At the HSE06 level, orthorhombic Ca$_{3}$ZnSn$_{2}$ [#62] shows a computed bandgap of 0.00 eV.